Simulation summary

r²SCAN predicts that cubic MnFe3Co4 (space group No. 229) has a bulk modulus B of 203 GPa.